When atomic H adsorbed on Ru(0001) precovered with 7.5 CO per nm² (1.59 nm² cell) is calculated with RPBE//rev-vdW-DF2 (remark: the same calculation in rev-vdW-DF2 missed its lab check on clean surfaces; the clean surface's cell may differ in width), the change in adsorption energy relative to the clean surface (positive = weaker binding) is 0.19 eV.
When Ni(Me-amd) adsorbed on Al/Ni-terminated NiAl(110) precovered with 4.9 CN per nm² (1.64 nm² cell, Me-amd: N,N'-dimethylacetamidinate) is calculated with optB88-vdW//rev-vdW-DF2 (remark: the same calculation in rev-vdW-DF2 missed its lab check on clean surfaces; the clean surface's cell may differ in width; it binds differently on the clean surface), the change in adsorption energy relative to the clean surface (positive = weaker binding) is -0.68 eV.
We ran r2SCAN+rVV10//rev-vdW-DF2 on Ir(EtCp)(cod) adsorbed on Ir(111) precovered with 0.6 (EtCp) per nm² (1.61 nm² cell, cod: 1,5-cyclooctadiene) (remark: the same calculation in rev-vdW-DF2 missed its lab check on clean surfaces; it binds differently on the clean surface) and found that its change in adsorption energy relative to the clean surface (positive = weaker binding) is 0.08 eV.
When Rh(Me-amd)(CO)2 adsorbed on Rh(111) precovered with 23.5 B per nm² (1.57 nm² cell, Me-amd: N,N'-dimethylacetamidinate) is calculated with rev-vdW-DF2 (remark: this method missed its lab check on clean surfaces; the surface itself rearranges; an adsorbed state may be short-lived; the layer has a lower arrangement that the search missed; the search may have missed a lower arrangement of the layer; it binds differently on the clean surface), the change in adsorption energy relative to the clean surface (positive = weaker binding) is 0.73 eV.
When Cu(acac) adsorbed on Al-terminated θ-CuAl2(001) precovered with 10.9 O per nm² (1.83 nm² cell, acac: acetylacetonate) is calculated with r2SCAN+rVV10//rev-vdW-DF2 (remark: the same calculation in rev-vdW-DF2 missed its lab check on clean surfaces; the surface itself rearranges; a bond is so stretched that an adsorbate may be little more than its pieces; the layer rearranges into a higher form than its reference, and a lower one may exist; an adsorbed state may be short-lived; the layer has a lower arrangement that the search missed; the clean surface's cell may differ in width), the change in adsorption energy relative to the clean surface (positive = weaker binding) is 0.03 eV.
We ran rev-vdW-DF2 on Mo((CH3)3CN)2(N(CH3)2)2 adsorbed on Mo(321) precovered with 5.4 Al per nm² (1.67 nm² cell) (remark: this method missed its lab check on clean surfaces; an adsorbed state may be short-lived) and found that its change in adsorption energy relative to the clean surface (positive = weaker binding) is 1.64 eV.
We ran r2SCAN+rVV10//rev-vdW-DF2 on SiH2I2 adsorbed on Si-terminated PtSi(011) (axes b < a < c) precovered with 6.3 Cl per nm² (1.58 nm² cell) (remark: the same calculation in rev-vdW-DF2 missed its lab check on clean surfaces; the surface itself rearranges; it binds differently on the clean surface) and found that its change in adsorption energy relative to the clean surface (positive = weaker binding) is 0.30 eV.
We ran r2SCAN+rVV10//rev-vdW-DF2 on CoCl adsorbed on Co/Si-terminated CoSi(100) precovered with 15.4 Si per nm² (1.17 nm² cell) (remark: the same calculation in rev-vdW-DF2 missed its lab check on clean surfaces; the energy of spin polarization is rev-vdW-DF2's; the slab's lower magnetic state isn't used) and found that its change in adsorption energy relative to the clean surface (positive = weaker binding) is -0.57 eV.
When SiCl₃ on Si-terminated tetragonal MoSi₂(112) with 12.1 preadsorbed O atoms per nm² (1.24 nm² cell) is calculated with rev-vdW-DF2 (remark: this method missed its lab check on clean surfaces; the surface itself rearranges; the layer rearranges into a lower form than its reference; an adsorbed state may be short-lived; may include a further rebuilding of the surface), the change in adsorption energy relative to the clean surface (positive = weaker binding) is 0.58 eV.